Calculated properties

Formula; Symmetry; Method; Remark; Result
Li4SrSe2Br2; P4/mmm; PW91; -; average electron effective mass 0.62 m0
HfZr2TiO8; C222; SevenNet-0 (machine-learned potential); -; E_form -3.33 eV atom⁻¹
Mo4SSeTe6; Pm; rev-vdW-DF2; -; "shortest S–X distance (X in the first shell) 2.416 Å; d_max from S to its first coordination shell 2.441 Å"
Sn2NiAg5; Pmm2; revPBE; doubtful: it includes the strain energy of another functional's geometry; E_form 0.04 eV atom⁻¹